Computed values

Calculations on NbAu₃Se₄ (P-43m, cubic) with DFT (PBE) yield a formation energy of -0.37 eV atom⁻¹.
With DFT-LDA, we obtain for NiIrSi (F-43m, cubic) a cell volume per atom of 13.5 Å^3/atom.
With DFT (PBE), we obtain for WAl (Cmm2, orthorhombic) a near-Fermi-level density of states (DOS, window half-width ≈ 0.2 eV) of 0.498 states/eV per atom.
Calculations on CdSiAs2 (P3m1) (at 3 GPa) with PET-MAD-S 1.6 (machine-learned potential) yield a cell volume per atom of 23.8 Å^3/atom.
Calculations on Au2Pb (Fd-3m) (+1% biaxial strain in the (001) plane) with PET-OMat-S (machine-learned potential) yield an E_strain of 0.164 meV per atom and a mean in-plane stress σ_∥ (positive = tensile) of 0.113 GPa.
With HSE06 hybrid DFT, we obtain for GaSc₂N₃ (P-3m1, trigonal) ((0001) plane strained biaxially by +0.5%) a theoretical min. direct gap of 3.241 eV.
With optB88-vdW, we obtain for ordered TaS₀.₇₅Se₁.₂₅ (Pm, monoclinic) ((001) plane strained biaxially by -1%) (remark: doubtful) a near-Fermi-level density of states (DOS, window half-width ≈ 0.4 eV) of 0.630 states/eV per atom.
With DFT (PBEsol), we obtain for SnSi₂O₆ (C222, orthorhombic) (+2% uniaxial strain parallel to [010]) an E_strain of 0.940 meV per atom and a uniaxial normal stress (compression negative) of 1.008 GPa.
Calculations on a sheet of SnPtS4 with rSCAN yield an ionization potential of 6.52 eV.
With DFT (PBEsol), we obtain for ZrWTi2C4 (R-3m) (+3% biaxial strain in the (0001) plane, other dimensions held) a near-Fermi-level density of states (DOS, window half-width ≈ 0.2 eV) of 0.317 states/eV per atom, an E_strain of 37.86 meV per atom and a mean in-plane stress σ_∥ (positive = tensile) of 17.93 GPa.
With MS2, we obtain for YLaH₆O₆ (P-6, hexagonal) a m_h* (harmonic average over directions) of 1.059 m_e.
With DFT-LDA, we obtain for InC (P6₃mc, hexagonal) a cell volume per atom of 16.3 Å^3/atom.
With DFT (PBE), we obtain for Zr4Ni2P5 (P-3m1) a max. atomic spin moment m_s of 0.000 μB.
Calculations on ordered Cd₀.₅Zn₀.₅S (P3m1, trigonal) (+2% uniaxial strain parallel to [0001]) with DFT (PBEsol) (remark: doubtful) yield a static ε_r of 9.6.
With rev-vdW-DF2, we obtain for Ba3ZrTi2O9 (Pmm2) an effective mass of electrons of 0.70 m_e.
Calculations on Sn₃CuNi (P3m1, trigonal) with DFT (PBE) yield a cell volume per atom of 20.8 Å^3/atom.
With CHGNet 0.3.0 (machine-learned potential), we obtain for a two-dimensional structure of PtSe₂ an average in-plane Young's modulus Y_2D of 35.15 N/m.
Calculations on WTaZrSi₆ (P2, monoclinic) (-0.75% uniaxial strain parallel to [010]) with PET-MAD-S 1.6 (machine-learned potential) yield a cell volume per atom of 14.5 Å^3/atom.
Calculations on 6H-ZnS (P63mc) (started as P63mc (form 2)) with DFT (PBEsol) yield a formation energy of -0.82 eV atom⁻¹. In the lab, ZnS (phase not stated) shows a formation enthalpy of -202.9 kJ/mol, or -1.051 eV/atom (298 K).
With DFT (PBEsol), we obtain for wurtzite LiF ((11-20) plane strained biaxially by -1%) an E_strain of 0.699 meV per atom and a mean in-plane stress σ_∥ (positive = tensile) of -0.652 GPa.
With rigid-ion Morse (force field), we obtain for ordered Sn₀.₅Ge₀.₅O₂ (P2₁/c, monoclinic) a cell volume per atom of 10.6 Å^3/atom.
Calculations on rock-salt ScN with DFT (PBE) yield a formation energy of -1.92 eV atom⁻¹. Experiment gives it a formation enthalpy of -284.5 kJ/mol (single crystal, 298 K).
With r2SCAN+rVV10, we obtain for ordered CuZnAs₀.₂₅P₀.₇₅ (P-43m, cubic) ((001) biaxial strain, ε_∥ = +3%, ε_⊥ = 0) a near-Fermi-level density of states (DOS, window half-width ≈ 0.4 eV) of 0.063 states/eV per atom and a mean in-plane stress σ_∥ (positive = tensile) of 5.569 GPa.
Calculations on AgW₃Ta (Cm, monoclinic) (pressure: 7.5 GPa) with SevenNet-l3i5 (machine-learned potential) yield a cell volume per atom of 16.3 Å^3/atom.